Computed values

AgGaHg2S4 (Pmn21) | r²SCAN (remark: doubtful) | volume: 23.8 Å³ per atom
BiPd (P63/mmc) | PBEsol | density ρ: 11.86 g/cm^3 | avg. NN distance r_NN: 2.820 Å | a-axis length: 4.262 Å | unit cell dimension c: 5.615 Å | mean distance d_avg of the 8 nearest atoms from the Pd site: 2.827 Å; vs expt.: density = 11.88 g/cm³ (sobolevskite, X-ray density), a = 4.23, c = 5.69 Å (sobolevskite)
Ti2V6AgO13 (P1) | PBE+U | a-axis length: 6.556 Å | lattice constant b: 6.577 Å | unit cell dimension c: 6.577 Å
Cs3F9V2 (P63/mmc) | PBE+U | total magnetic moment per atom: 0.29 Bohr magnetons per atom
ordered W0.5Mo0.5Ge0.25Si1.75 (P4mm), (001) plane strained biaxially by -2.4% | PBE | volume: 13.3 Å³ per atom
Pd3Pt3Si2 (Pmmm) | PBE | volume: 14.7 Å³ per atom
MoSi6W2 (C222), uniaxial strain ε = +0.5% along [001] | PBE | calculated band gap: 0.00 eV
Ge3Lu3Ni2 (Cmcm) | PBE | largest single-site spin moment (m_max): 0.000 μB
ordered In0.5Ga0.5P0.25As0.75 (R3m) | SevenNet-0 (machine-learned potential) | volume: 25.8 Å³ per atom
BaMgNNa2O8P (P3), uniaxially strained by +3.6% along [11-20], zero transverse strain | PBE0@PBE | calculated smallest valence-to-conduction band gap at the same k-point: 7.043 eV
B2CoNi (Pmn21) | AM05 (remark: doubtful: it includes the strain energy of another functional's geometry) | E_form: -0.38 eV per atom
A15 SiTa3 (Pm-3n), uniaxial strain ε = +1.5% along [110] | PBE | density of states within about 0.2 eV of the Fermi energy: 1.076 states/eV per atom | energy difference ΔE with respect to the unstrained lattice: 2.262 meV per atom | uniaxial stress (+ tensile, − compressive): 2.953 GPa
PtSnReS6 (P3m1) | r2SCAN+rVV10 | total magnetic moment per atom: 0.26 Bohr magnetons per atom
AsBFeNi (Pm), P = 6 GPa | MACE-MPA-0 (machine-learned potential) | volume: 10.8 Å³ per atom
GePb3SSe2Te, sheet, uniaxial ε = -0.75% along the shortest lattice translation | PBEsol (remark: doubtful) | ionization energy: 4.69 eV
InNiPdSn (P3m1) | PBE | E_form: -0.02 eV per atom
SSn3Te2 (P-3m1) | PBE | volume: 30.0 Å³ per atom
ordered CoNiSn0.5Si3.5 (Fmm2), constrained to the Co2Ni2Si7Ge lattice | r²SCAN | density of states within about 0.4 eV of the Fermi energy: 0.175 states/eV per atom
C2Ge2HfSi3 (P3m1), P = 6 GPa | PBEsol | density of states within about 0.2 eV of the Fermi energy: 0.362 states/eV per atom
PtSe2Te4Ti2 (P3m1) | rev-vdW-DF2 | density of states within about 0.2 eV of the Fermi energy: 0.507 states/eV per atom
trigonal Se, uniaxial strain ε = -0.75% along [11-20] | LDA (remark: doubtful: it relaxed to a cell whose proportions differ from the given one's by over 8%) | energy difference ΔE with respect to the unstrained lattice: 0.157 meV per atom | uniaxial stress (+ tensile, − compressive): -0.288 GPa
ordered MgS0.6Se0.4 (I-4m2) | PBEsol | CBM effective mass: 0.22 mₑ
AlInN3Sc (P3m1), P3m1 ordering, 17% unlike pairs | PET-OMAD-S (machine-learned potential) | E_form: -1.01 eV per atom
Sr2SnTiO6 (P4/mmm) | AM05 | volume: 12.7 Å³ per atom
ordered Si0.5Ge0.5 (Pmma), (100) plane strained biaxially by +2.4% | PBE | longest center-to-vertex distance in the Ge coordination polyhedron: 2.489 Å | perpendicular strain ε_⊥ along the (100) normal: -0.915 %
InN3Sc2 (I4/mmm) | PET-MAD-S 1.6 (machine-learned potential) | bulk modulus B: 189 GPa
PbSSeZn (P3m1), P = 2 GPa | PBE | a-axis length: 4.060 Å | unit cell dimension c: 23.29 Å | density ρ: 5.750 g/cm^3 | avg. NN distance r_NN: 2.536 Å | shortest S–neighbor distance in the first coordination shell: 2.394 Å | longest center-to-vertex distance in the S coordination polyhedron: 3.028 Å
NiSbTe4 (P2/m), uniaxial strain ε = -1.6% along [100] | LDA | density of states within about 0.2 eV of the Fermi energy: 0.595 states/eV per atom
ordered Hg0.25Zn0.75S (P3m1), (0001) plane strained biaxially by +1.5% | PBE | CBM effective mass: 0.12 mₑ
Ca2Co9Mg (R3m) | PBE | largest single-site spin moment (m_max): 1.710 μB
CoNi2Si6 (Immm) | PBEsol | density of states at the Fermi level: 0.146 states/eV per atom
shandite (Ni3Pb2S2), under biaxial strain of +2% in the (0001) plane, other dimensions fixed | PBEsol | energy difference ΔE with respect to the unstrained lattice: 5.883 meV per atom | mean in-plane stress σ_∥ (positive = tensile): 2.897 GPa